Calculated properties

| crystal | symmetry | case | functional | remark | result |
|---|---|---|---|---|---|
| SiC | P63mc | W on Si's site at the Si core of the basal 90° Shockley partial, 4H polytype, Burgers vector 1/3⟨1-100⟩, line along ⟨11-20⟩, glide plane (0001), core structure: glide set, with the single-period reconstruction, one defect per 12.3 Å of line | r2SCAN | this method missed its lab check in Si | binding energy to the dislocation (positive = attractive) at a Fermi level 0.51 eV above the VBM 0.82 eV; binding energy to the dislocation (positive = attractive) at a Fermi level 2.07 eV above the VBM 1.61 eV |
| reaction SiHCl3* → SiHCl2* + Cl* on Si-terminated MnP-type RhSi(011) (axes b < a < c) precovered with 3.8 CH2CHCH2 per nm² | - | 1.58 nm² cell | r2SCAN+rVV10//rev-vdW-DF2 | the same calculation in rev-vdW-DF2 missed its lab check on clean surfaces' barriers; the layer has a lower arrangement that the search missed; the layer rearranges into a higher form than its reference, and a lower one may exist; the saddle is mainly another motion than the bond's breaking; further bonds break past the saddle | ETS − EIS, with the adsorbed reactant as initial state 0.56 eV |
| H-terminated Si(001)-(2×1) with rebonded SB steps | - | reaction SiH3(g) + H* → SiH4(g) (abstraction by a radical) at a surface Si atom that is rebonded to a step, 4.73 nm² cell | transition-state theory on HSE06-D3(BJ)//r2SCAN+rVV10 with a CCSD(T) cluster correction | r2SCAN+rVV10 missed its lab check on barriers; a barrierless path may exist; the surface has already gained unpaired spins | base-10 logarithm of the rate constant (s⁻¹) at 400 °C, with the adsorbed state as the initial state 11.1; base-10 logarithm of the rate constant (s⁻¹) at 600 °C, with the adsorbed state as the initial state 12.0 |
| reactant complex of the gas-phase oxidative addition Rh(hfac)(CO) + N2H4 → Rh(hfac)(NH2)2(CO) | - | singlet; hfac: hexafluoroacetylacetonate | PBE0-D3(BJ)//ωB97X-D3(BJ) | not checked against measurements | enthalpy relative to the separated reactants at 298 K -185.4 kJ/mol |
| reaction Si2H6* → 2 SiH3* on Ni-terminated δ-Ni2Si(100) (axes b < a < c) precovered with 2.9 CH2CHCH2 per nm² | - | 1.05 nm² cell | RPBE//rev-vdW-DF2 | the layer rearranges into a higher form than its reference, and a lower one may exist; it may split as it lands; only an estimate, as no saddle converged | ETS − EIS, with the adsorbed reactant as initial state 0.84 eV |
| amorphous In-Zn oxide (In:Zn = 1:3) | - | Zn atom (bonded to 4 O; 3.66 Å from the defect) at interstitial H (charge -1; as a hydroxyl; nearest metals Zn at 2.3 Å, Zn at 2.5 Å, Zn at 2.7 Å, In at 2.7 Å and In at 2.7 Å) | r2SCAN | such values missed their lab check; a learned potential made the glass; it may ionize in a larger cell; metals trap two of the electrons, and in HSE06 such forms are almost never as stable as charge +1 | ⁶⁷Zn NMR quadrupolar coupling parameter C_Q 10.7 MHz; quadrupolar asymmetry parameter ηQ 0.85 |
| m-HfO2 | - | defect pair of a Ba dopant on a Hf site and a Nb dopant on a Hf site, charge 0, spin 1/2, about C1 symmetry, nucleus: Hf with 7 O at 2.00 to 2.77 Å, 2.77 Å from the atom with the most spin | HSE06 | this charge is never the stable one | Voronoi atomic spin population ρ -0.010 electrons; net p-electron spin within the atom's projector augmented-wave sphere -0.001 electrons; Nd↑ − Nd↓ in the atom's PAW sphere -0.009 electrons |
| Ca/Zr co-substituted GaN in the layered hexagonal phase, kept flat, with cation-site fractions of 8.33% and 8.33%, respectively | - | clamped to the wurtzite phase's (0001) plane at +2% biaxial strain, one quasi-random Ga40Ca4Zr4N48 cell | LDA | not checked against measurements | a-axis length 3.304 angstrom; unit-cell edge c 4.781 angstrom |
| in-plane Cl_S–Cl_S neighbour pair in unsupported monolayer 2H-MoS2 | - | - | rev-vdW-DF2 | such values missed their lab check | trap level Et − Ev (0/−1) 2.01 eV; trap depth Ec − Et (0/−1) -0.28 eV; ε(0/-1) − E_vac -4.15 eV |
| alpha-Al2O3 | - | defect pair of a Mg dopant on an Al site and an Y dopant on an Al site, in its lowest form at each charge | HSEsol | not checked against measurements | trap level Et − Ev (+1/0) 0.34 eV; pressure coefficient of the (+1/0) transition level relative to the valence band maximum -12 meV/GPa; pressure coefficient of the (+1/0) transition level relative to the conduction band, as depth below the CBM 62 meV/GPa |
| hydroxylated rutile SnO2(110) (4.7 terminal OH nm⁻², 4.7 bridging OH nm⁻²) | - | reaction O-Sn(NMe2)3* + O → O-SnO(NMe2)2* + NMe2 (ligand's substitution by a radical; following O-H* + Sn(NMe2)4 → O-Sn(NMe2)3* + HNMe2; the grafted Sn is bonded to one O and one OH of the surface), 1.29 nm² cell | rev-vdW-DF2//r2SCAN+rVV10 | not checked against measurements; sensitive to the slab's thickness; the starting surface has a lower form | reaction energy with both reactants and products at infinite separation -1.83 eV |
| one H2O molecule on free-standing monolayer h-BN with a 13-atom hole of the three rings about one B, singly H-terminated at all 9 rim atoms | - | - | RPBE-D3(0) on r2SCAN+rVV10 geometries | r2SCAN+rVV10 missed its lab check on the few such cases measured; partly strain, at r2SCAN+rVV10's lattice constant; only a gas that has settled in a well meets a barrier | ΔE (free gas → permeation TS) -0.30 eV |
| bare (110) surface of InP | - | band of the antisymmetric deformation of CH3 bonded to Si (mixed with the antisymmetric deformation of CH3 bonded to N; 7 modes per cell) at the reacting site after the step SiMe3(NMe2) → SiMe3* + NMe2*, 1.5 nm² cell | PBEsol | not checked against measurements; the product may have lower forms | infrared intensity per cell for polarization perpendicular to the surface 4.8 km/mol |
| reaction Co(tmeda)Cl2(g) + 2/3 BH3(g) → Co(s) + CH3N(CH3)CHCHN(CH3)CH3(g) + 2/3 BCl3(g) + 2 H2(g) | - | tmeda: tetramethylethylenediamine | optB88-vdW//rev-vdW-DF2 | this method missed its lab check, putting depositions too far uphill | reaction energy without zero-point or thermal corrections 0.31 eV; ΔrG at 200 °C, pi = 1 bar for every gas -1.28 eV; ΔrG at 300 °C, pi = 1 bar for every gas -1.53 eV; ΔrG at 400 °C, pi = 1 bar for every gas -1.79 eV |
| the reaction SiHOCH3* → SiOCH3* + H* on Si-terminated ZrSi2(021) (axes c < a < b) | - | - | rev-vdW-DF2 | not checked against measurements | reaction energy for separately adsorbed reactants and products -0.63 eV |
| second transition state in the aqueous cleavage of the Si-O bond of Si(OH)3-OH by F⁻ | - | no further explicit waters, etchant at 1 mol/L, associative path; at this point: Si-O breaks and H transfer | B3LYP-D4/C-PCM | - | length of the Si–O bond to the leaving group 2.608 angstrom; imaginary frequency magnitude 137 cm-1 |
| interstitial Ag atom in sp²-bonded a-BN | - | Fermi level at mid-gap | PBEsol on r2SCAN geometries | not checked against measurements; the glass is a bond-switching model; the cell was lower at charge 0, which isn't counted | most stable charge state 1 e |
| ZrO2 (polar orthorhombic Pca2₁) doped with Ga on 6.25% of the cation sublattice and charge-balanced by vacancies on 1.56% of O sites | - | clamped to the polar phase's (001) plane at +2% biaxial strain, in its own lowest orientation, one quasi-random Zr30Ga2O63 cell | PBEsol | not checked against measurements | smallest of the three pseudocubic lattice parameters 4.981 angstrom; median of the three pseudocubic lattice parameters 5.142 angstrom; length of the longest pseudocubic cell edge 5.352 angstrom |
| wurtzite ZnO | P63mc, #186 | defect pair of a Si dopant on a Zn site and a Zn-site vacancy, charge 0, C1 symmetry, local vibrational mode: the 2nd highest of 5 found about its light atoms, mainly a stretch of O-Si | HSE06 at r2SCAN's lattice | its lab check passed, but had no case like this; further local modes may be missing | harmonic wavenumber 830 cm-1 |
| Si2H6* → SiH3SiH2* + H*, Ni/Si-terminated NiSi(111), 0.6 iPr-dad nm⁻² precoverage | - | 1.54 nm² cell, iPr-dad: 1,4-diisopropyl-1,4-diazabutadiene | r2SCAN+rVV10//rev-vdW-DF2 | the same calculation in rev-vdW-DF2 missed its lab check on clean surfaces' barriers; an adsorbed state may be short-lived | ETS − EIS, with the adsorbed reactant as initial state 0.04 eV |
| Ir(CH2CHCH2)(CO)3* → Ir(CH2CHCH)(CO)3* + H* on Ir(111) already carrying 5.6 × 10¹⁴ CO/cm² | - | 1.61 nm² cell | harmonic transition-state theory on RPBE//rev-vdW-DF2 | a bond is so stretched that an adsorbate may be little more than its pieces; a ligand is bound by another atom than usual; an adsorbed state may be short-lived; the barrier may be far too high, as the path may not begin at the reactant's lowest pose; may be too fast, as any rise to the separated fragments isn't counted | log10 k_fwd (s⁻¹) at 200 °C 2.0; log10 k_fwd (s⁻¹) at 300 °C 3.9; log10 k_fwd (s⁻¹) at 400 °C 5.2 |
| amorphous Ga-Zn oxide (Ga:Zn = 2:1) | - | O atom (bonded to 3 Ga; 3.29 Å from the defect) at an O vacancy (charge 0; the missing O was bonded to 2 Ga and 1 Zn; nearest metals Ga at 1.4 Å, Zn at 1.7 Å, Ga at 1.8 Å, Zn at 3.3 Å and Ga at 3.5 Å) | r2SCAN | not checked against measurements; a learned potential made the glass; with the core hole its sign may differ | initial-state O 1s core-level binding energy shift relative to the O average in the defect-free film -0.02 eV; initial-state O 1s core-level shift (CLS) from the same atom's binding energy in the pristine structure 0.01 eV |
| gaseous RhCp(CO)(NCMe) | - | name: (acetonitrile)(carbonyl)(cyclopentadienyl)rhodium | B2GP-PLYP-D3(BJ)//ωB97X-D3(BJ) | not checked against measurements; spin-contaminated | E(neutral) − E(anion) at the rearranged anion geometry 2.36 eV |
| wurtzite GaN | P63mc, #186 | defect pair of a Mn dopant on a Ga site and a P dopant on a N site, charge 0, spin 2, about C3v symmetry, nucleus: Ga with 4 N at 1.92 to 1.96 Å, 3.25 Å from the atom with the most spin, mean of 6 alike | r2SCAN on HSE06 geometries | - | nuclear quadrupole coupling constant (NQCC) of gallium-69 -7.26 MHz; Voronoi atomic spin population ρ 0.012 electrons |
| zinc-blende InSb | - | Co interstitial | r2SCAN+rVV10 | a lower state may be missing | unpaired electron number in the q = +1 state 2; m_loc(Co), q = +1, PAW-sphere projection 1.83 Bohr magnetons |
| stibnite Sb2S3 | Pnma | Zr on Sb's site, on the 4c site with 5 S neighbours at a mean 2.70 Å | HSE06 | a lower state may be missing; this method missed its lab check | most positive stable charge state 1 e; lowest stable defect charge state -1 e |
| a-In–Ga–Zn–O with cation ratio In:Ga:Zn = 2:3:1 | - | O atom (bonded to 1 In and 2 Ga; 2.42 Å from the defect) at interstitial H (charge -1; as H on metal; nearest metals Zn at 1.7 Å, Ga at 2.0 Å, In at 2.2 Å, In at 2.3 Å and Zn at 2.9 Å) | r2SCAN | not checked against measurements; a learned potential made the glass; usually not the lowest form at this charge; without the cell's charged background, about 0.2 eV higher per unit of positive charge; with the core hole its sign may differ | initial-state O 1s core-level binding energy shift relative to the O average in the defect-free film -0.53 eV; initial-state O 1s core-level shift (CLS) from the same atom's binding energy in the pristine structure 0.01 eV |
| Ga vacancy near the SiO2/GaN interface, polar faces | - | 6.0 Å into the GaN from interface 1, the Ga face, (0001), of GaN against SiO2, at a site bonded to 4 N | HSE06 | one site in one model; the defect moves or rebonds away from this site; not converged with the cell's size; an unsure charge correction; this method missed its lab check | thermodynamic charge-state transition energy (+4/+3) from the valence band top of GaN 0.29 eV; distance below the GaN CBM of the Fermi level at which charge states +4 and +3 have equal formation energy 2.92 eV; (+4/+3) charge transition level above the a-SiO2 VBM 1.31 eV; energy from the +4/+3 transition level up to the amorphous SiO2 CBM 6.16 eV; thermodynamic charge-state transition energy (+3/0) from the valence band top of GaN 1.11 eV; distance below the GaN CBM of the Fermi level at which charge states +3 and 0 have equal formation energy 2.10 eV |
| reaction Ni(CH2CHCH2)(Cp)* → Ni(Cp)* + CH2CHCH2* on Al/Ni-terminated NiAl(110) precovered with 22.4 Ni per nm² | - | 0.94 nm² cell | optB88-vdW//rev-vdW-DF2 | the same calculation in rev-vdW-DF2 missed its lab check on clean surfaces' barriers; the surface itself rearranges; the program warned about an electronic state; an adsorbate's ring lies on the surface, and has nearly left its metal; an adsorbed state may be short-lived; the layer rearranges into a higher form than its reference, and a lower one may exist; only an estimate, as no saddle converged | ETS − EIS, with the adsorbed reactant as initial state 0.27 eV |
| a-InGaO (In:Ga = 1:2) | - | O atom (bonded to 1 In and 2 Ga; 3.28 Å from the defect) at an O vacancy holding one H (charge +1; as H on metal; the missing O was bonded to 1 In and 3 Ga; nearest metals Ga at 1.9 Å, Ga at 1.9 Å, Ga at 2.2 Å, In at 2.3 Å and Ga at 3.4 Å) | HSE06 on r2SCAN geometries | such values missed their lab check; a learned potential made the glass | ¹⁷O quadrupolar coupling constant C_Q 5.45 MHz |
| clean Ge(001)-2×1 | - | reaction SiH4(g) → SiH3* + H* (dissociative adsorption; SiH3 goes to the Ge atom and H to the B atom) at the two atoms of one dimer (bare Ge and bare B), 2.56 nm² cell | r2SCAN+rVV10 | this method missed its lab check on barriers; a higher saddle may lie on the way; the saddle covers only a later part of the step; the saddle covers only part of the step | backward reaction barrier 1.20 eV |
| V2AlC | P63/mmc, #194 | vacancy-mediated migration of Ge, on Al's site, paired with a vacancy of Al | RPBE on r2SCAN geometries | the same calculation in r2SCAN missed its lab check | activation energy of diffusion at a fixed vacancy concentration 0.55 eV |